First-principles data

Within TASK on r2SCAN geometries, Sn-doped 3C-SiC (F-43m, 4.5×10²⁰ cm⁻³, 0.926% of C sites substituted) (neutral dopants in a periodic supercell, undoped r2SCAN lattice parameters, without SOC) (remark: not checked against measurements) is found to have a doping-induced shift of the lowest sublevel of the split valence band edge of -0.084 eV, a SW of the lowest VBM sublevel of 85 %, a doping shift ΔE_v of the second-lowest-energy component of the split VB edge of 0.816 eV and a weight of the second-lowest split VBM level in the spectral function of 12 %. Si (Fd-3m) with In on 1.56% of the Si sites (7.7×10²⁰ cm⁻³) (periodic array of neutral dopants, at the undoped r2SCAN lattice, no spin-orbit coupling) was studied in r²SCAN (remark: not checked against measurements), where its doping-induced shift of the lowest sublevel of the split valence band edge equals -0.649 eV, its SW of the lowest VBM sublevel equals 15 %, its doping shift ΔE_v of the second-lowest-energy component of the split VB edge equals 0.198 eV and its weight of the second-lowest split VBM level in the spectral function equals 83 %. Within r²SCAN, GaN:Ge (P63mc, [Ge] = 2.7×10²¹ cm⁻³, 6.25% of N sites) (neutral dopants in a periodic supercell, undoped r2SCAN lattice parameters, without SOC) (remark: not checked against measurements; the valence band edge is ill-defined) is found to have a doping-induced shift of the lowest level of the split valence band edge (majority spin) of -0.157 eV, a spectral weight (SW) of the lowest-energy majority-spin level arising from VBM splitting of 65 %, a doping-induced shift of the second-lowest level of the split valence band edge (majority spin) of 1.917 eV and a spectral weight of the 2nd-lowest sublevel of the split VB edge for majority spin of 20 %. 4H-SiC (space group P6₃mc) in which In replaces 6.25% of the Si atoms (3.0×10²¹ cm⁻³) (charge-neutral periodic doping, hexagonal site bonded to 4 carbon atoms, cell fixed to the undoped r2SCAN lattice, dopant site symmetry 3m, no spin-orbit interaction) was studied in TASK on r2SCAN geometries (remark: not checked against measurements; another form is close in energy, and other methods may prefer it; its carriers are neither clearly free nor bound; the valence band edge is ill-defined), where its doping-induced shift of the lowest level of the split valence band edge (majority spin) equals -0.321 eV, its spectral weight (SW) of the lowest-energy majority-spin level arising from VBM splitting equals 48 %, its doping-induced shift of the second-lowest level of the split valence band edge (majority spin) equals 0.411 eV and its spectral weight of the 2nd-lowest sublevel of the split VB edge for majority spin equals 43 %.